DFT results

compound  system  method  remark  Zn 2p3/2 core-level binding energy (CLBE, from the surface's pre-adsorption vacuum level, aligned to one measured peak) [eV]
a-InGaZnO4 (6.9 OH/nm²)  surface Zn atom (bonded to 3 O, and to O of the adsorbate; 0.8 Å below the adsorbate-free surface's top heavy atom) beside intact adsorbed MoO2Cl2, areal coverage of 0.86 per square nanometer  PBEsol ΔSCF on r2SCAN+rVV10 geometries  its lab check passed, but had no case like this; one small patch, and a learned potential made the glass; the surface is metastable, as it has a lower form; partly dissociated, with a bond stretched by over 18%; its calibration, in a metal, may not carry over; at best metastable, as a reacted form is lower; a bond of the surface opens  1025.98